Calculated properties

formula & theory & remark & segregation energy from the energetically most favorable site in bulk rhodium (negative if exothermic) [eV] \\
\hline
Ag migration along the Σ5 (210)[001] symmetric tilt grain boundary in fcc Rh & RPBE & the same calculation in r2SCAN missed its lab check & -0.78 \\